Simulation summary

formula & system & functional & remark & polarisation switching barrier [meV per formula unit] \\
\hline
B-substituted wurtzite GaN (16.7% cation-site substitution) & (0001) thin film, -3% epitaxial strain, one Ga$_{40}$B$_8$N$_{48}$ SQS supercell, lowest unconstrained path found for ferroelectric switching of 48 f.u. & r2SCAN & not checked against measurements & 110.3 \\